Computed values

Zn4Te2SSe (C2) (C2 order) was studied in PBE+D4 (remark: doubtful: it includes the strain energy of another functional's geometry), where its ΔE relative to the Amm2 configuration equals -2.572 meV atom⁻¹.